{"formula": "MnP-type WP", "sg": "Pnma", "case": "(100) surface, ending in P over W", "xc": "r2SCAN", "outer atoms move out from slab middle (P) [Å]": -0.21}
{"formula": "HgZnSe₂", "sg": "Pna2₁", "case": "Se self-interstitial", "xc": "r²SCAN+rVV10 with HSE06 band edges", "unpaired electrons (charge +2)": 0.00, "unpaired electrons (charge +1)": 1, "unpaired electrons (charge 0)": 0.00}
{"formula": "α-quartz SiO₂", "case": "Mg substitutional on Si complexed with a Mg substitutional on Si", "xc": "PBE0", "remark": "Mg_Si–Mg_Si can rearrange into a lower defect", "transition level above valence band (0/-1) [eV]": 3.42, "transition level above valence band (-1/-2) [eV]": 4.59}
{"formula": "Chevrel-phase YMo₆Se₈", "xc": "r2SCAN", "nearest neighbours (Mo–Se) [Å]": 2.52, "nearest neighbours (Y–Se) [Å]": 2.80}
{"formula": "GaSe", "sg": "C2/m", "case": "Cl substitutional on Se, site 4i at 0.04 0 0.33, in the growth that favours it most", "xc": "r²SCAN+rVV10 with HSE06 band edges", "formation energy with Fermi level in mid gap [eV]": 0.89}
{"formula": "quartz-type GeO₂", "case": "O vacancy complexed with a N substitutional on O", "xc": "HSE06", "remark": "N_O–v_O(-1) has rearranged away from the named sites", "binding energy (positive if they attract) (Fermi level at the conduction band's bottom) [eV]": 0.66}
{"formula": "LaPd5", "sg": "P6/mmm", "case": "neutral La vacancy, La-rich", "xc": "r2SCAN", "unrelaxed formation energy [eV]": 6.08, "change of net moment [μB]": 0.0}
{"formula": "Rb₄Au₇Sn₂(101̄1)", "sg": "R3̄m", "case": "terminated by a half layer of Au, with RbAu beneath", "xc": "r2SCAN", "surface energy [J/m²]": 0.48}
{"formula": "ScCrS₃(0001)", "sg": "R3̄", "case": "Sc-terminated, with 3 S beneath, from the bulk band edges", "xc": "r2SCAN", "ionization potential [eV]": 7.37}
{"formula": "LiN3", "sg": "C2/m", "case": "(11-1) surface, ending in N over LiN, from the bulk band edges", "xc": "HSE06", "ionization potential [eV]": 6.53}
{"formula": "Ti13S24", "sg": "P-1", "case": "(110) surface, ending in Ti over 12 S", "xc": "r2SCAN", "work function [eV]": 4.56}
{"formula": "Mg₃Sn₂O₇(110)", "sg": "Cmc2₁", "case": "O-terminated, with Sn beneath, from the bulk band edges", "xc": "HSE06", "ionization potential [eV]": 8.12}
{"formula": "Co₉Si₄B₂(110)", "sg": "I4̄2m", "case": "terminated by 2 Co, with Si beneath and, on the other side, CoSi₂-terminated, with 2 Co beneath", "xc": "r2SCAN", "mean surface energy [J/m²]": 2.43, "mean tensile surface stress averaged over directions [N/m]": 2.2}
{"formula": "Cu(C₄H₄N₂)(SCN)", "sg": "P2₁", "case": "N vacancy, site 2a at 0.13 0.93 0.42, in equilibrium with the phases into which the crystal would decompose", "xc": "r²SCAN+rVV10 with HSE06 band edges", "formation energy with Fermi level in mid gap [eV]": -0.04}
{"formula": "Ba₃Sn₅(001)", "sg": "Cmcm", "case": "terminated by a half layer of Ba, with Sn beneath", "xc": "r2SCAN", "surface energy [J/m²]": 0.64}
{"formula": "FePSe", "sg": "P21/c", "case": "(001) surface, ending in P over Se, from the bulk band edges", "xc": "HSE06", "electron affinity [eV]": 4.98}